Calculated properties

We ran r²SCAN + T-matrix and Boltzmann transport on a S-for-C substitution (S_C) in 3C-carborundum (charge +1, 1 unpaired electron, no free-carrier scattering) (remark: this method missed its lab check on dopants that give free carriers; the defect's scattering is probably a little low; leaves out scattering by the defect's spin or reorientation; may not be converged in the phonon mesh; sensitive to a small gap between the defect's levels) and found that its threshold defect concentration (lowering the lattice thermal conductivity at 300 K by 10%) is 7.9e+18 cm⁻³ and its threshold defect concentration (lowering the lattice thermal conductivity at 300 K by 50%) is 2.1e+20 cm⁻³.
When a C atom (bonded to 2 F, and to O and Ti of the surface) of intact adsorbed CF2 on fully oxygen-covered TiN(111), with the O adatoms extending the N sublattice and a third of them carrying H (coverage 1.08 per nm²) is calculated with PBEsol ΔSCF on r²SCAN+rVV10 geometries (remark: not checked against measurements; an idealized termination; at best metastable, as a reacted form is lower), the core-level C 1s binding-energy shift (relative to C bonded to 2 F in gaseous CF2, after adding the adsorbate-free surface's work function) is -5.76 eV.
When the etch step (*O)3SiF + CF3(g) → (*O)2SiF(CF3) + *O• (CF3• breaking the Si-O back bond, from the Si side) on fluorine-covered α-cristobalite SiO₂(101) at 4.9 F atoms/nm² (1.63 nm² cell) is calculated with transition-state theory on HSE06-D3(BJ)//r²SCAN+rVV10 with a ωB97M-V cluster correction (remark: r2SCAN+rVV10 missed its lab check on barriers; a lower path may exist; semilocal DFT tends to lower or remove radicals' barriers), the log10 of the rate of crossing the barrier in s⁻¹ (from the gas at 1 Torr, per free site, 25 °C) is -41.5, the log10 of the rate of crossing the barrier in s⁻¹ (from the gas at 1 Torr, per free site, 250 °C) is -22.9, the log10 of the rate of crossing the barrier in s⁻¹ (from the gas at 1 Torr, per free site, 600 °C) is -12.7, the log10 of the rate constant of crossing the barrier in s⁻¹ (from the adsorbed state, 25 °C) is -33.2 and the log10 of the rate constant of crossing the barrier in s⁻¹ (from the adsorbed state, 250 °C) is -14.0.
When HCl adsorbed on Ni-terminated δ-Ni₂Si(100) (axes b < a < c) precovered with 15.3 Si per nm² (1.05 nm² cell) is calculated with optB88-vdW//rev-vdW-DF2 (remark: the same calculation in rev-vdW-DF2 missed its lab check on clean surfaces; an adsorbed state may be short-lived; it binds differently on the clean surface), the change in adsorption energy from the clean surface (positive if weaker) is 0.08 eV.